Computed values

Tl4CaO3 (R-3m) was studied in a calculation of effective masses (r2SCAN on HSE06's structure, without spin-orbit coupling), where its hole mass in the lightest direction equals 0.50 mₑ, its hole mass in the heaviest direction equals 1.58 mₑ, its holes' distance to the next band at their edge equals 0.62 eV, its electrons' least distance to the next band, among the states near their edge equals 0.85 eV, its holes' least distance to the next band, among the states near their edge equals 0.40 eV and its mean mass of the heavier carrier in r2SCAN equals 0.65 mₑ.

Within a calculation of effective masses (r2SCAN on HSE06+D3's structure, without spin-orbit coupling), YCuOSe (P4/nmm, no. 129) is found to have a hole mass in the lightest direction of 0.63 mₑ, a hole mass in the heaviest direction of 2.24 mₑ, a holes' distance to the next band at their edge of 0.00 eV, an electrons' least distance to the next band, among the states near their edge of 0.45 eV and a holes' least distance to the next band, among the states near their edge of 0.00 eV.

Within a calculation of effective masses (r2SCAN on HSE06's structure, without spin-orbit coupling), Li3CuS2 (Ibam) is found to have a hole mass in the lightest direction of 0.55 mₑ, a hole mass in the heaviest direction of 1.92 mₑ, a holes' distance to the next band at their edge of 0.43 eV, an electrons' least distance to the next band, among the states near their edge of 0.60 eV and a holes' least distance to the next band, among the states near their edge of 0.36 eV.

Within a calculation of effective masses (r2SCAN on HSE06's structure, without spin-orbit coupling), TlSbS2 (C2/c) is found to have a hole mass in the lightest direction of 0.59 mₑ, a hole mass in the heaviest direction of 1.59 mₑ, a holes' distance to the next band at their edge of 0.00 eV, an electrons' least distance to the next band, among the states near their edge of 0.02 eV, a holes' least distance to the next band, among the states near their edge of 0.00 eV and a mean mass of the heavier carrier in r2SCAN of 0.82 mₑ.